{"compound": "subsurface Cl migration toward the (111) surface of Mo", "system": "1.9 Cl nm⁻², emergence from the most stable subsurface site (2.15–4.3 Å deep) to the most stable surface site", "method": "r²SCAN+rVV10 on rescaled rev-vdW-DF2 geometries", "remark": "not checked against measurements; the saddle leads to a state with a displaced host atom; not the effective barrier, as the route passes a lower minimum that would trap the atom", "transition-state energy relative to the initial state, excluding zero-point energy [eV]": 0.41}